[LDA] K₅H₄F (space group R3̄m) (remark: doubtful: it includes the strain energy of another functional's geometry): formation energy = -0.82 eV/atom